First-principles data

PET-OMAD-S (machine-learned potential) gives tetragonal WMoGeSi3 (P4/mmm) an incompressibility of 200 GPa.

DFT-PBEsol gives cubic Rb4H3I (Pm-3m) an incompressibility of 12 GPa.

PET-MAD-S 1.6 (machine-learned potential) gives tetragonal Hf2GaBi3 (P-4m2) an incompressibility of 79 GPa.

optB88-vdW predicts that cubic NbIrCuAl (F-43m) has an incompressibility of 195 GPa.

DFT-PBEsol gives hexagonal titanium monotelluride (P-6m2) an incompressibility of 101 GPa.

MACE-MPA-0 (machine-learned potential) gives tetragonal TaNbCo2Si2 (P-4m2) an incompressibility of 199 GPa.

PET-OMat-S (machine-learned potential) predicts that CaZrO3 (R-3) has an incompressibility of 125 GPa. Experimentally, CaZrO3 (Pnma) has a bulk modulus of 154 GPa.

PET-OMat-S (machine-learned potential) gives tetragonal YPt2Zn (P4/mmm) an incompressibility of 124 GPa.

PET-MAD-S 1.6 (machine-learned potential) predicts that ZrPt2 (Immm) has an incompressibility of 161 GPa.

rVV10 predicts that monoclinic Sb4Te4SeS (P2/m) has an incompressibility of 36 GPa.

HSE06+D3(BJ) gives monoclinic ZrSeS4 (P2/m) an incompressibility of 44 GPa.

hybrid DFT (HSE06) predicts that tetragonal GaTiO (P4/nmm) has an incompressibility of 100 GPa.